DFT results

Calculations on NaCuTe in P4/nmm with HSE06 hybrid DFT yield a formation enthalpy of -0.66 eV/atom.